Computed values

At the PET-OMat-S (machine-learned potential) level, half-Heusler TaIrGe shows a longitudinal wave speed c_L in a polycrystal of 4.510 km s⁻¹, a transverse wave speed c_T in a polycrystalline solid of 2.001 km s⁻¹ and a Debye characteristic temperature from elastic data of 255.5 K.
At the HSE level, LiC2HO2 (P-1, no. 2) (-1.5% uniaxial deformation along [100]) shows a computed energy gap of 4.4 eV.